A Ga atom (bonded to 4 O at 1.82 to 1.88 Å) (the higher in coupling of 2 such) in amorphous InGaZnO4 of low density (5.53 g/cm³) (defect-free, quenched sample 1) was studied in LAK on r²SCAN geometries (remark: such values missed their lab check; a learned potential made the glass), where its nuclear quadrupole coupling constant C_Q of ⁷¹Ga equals 16.8 MHz.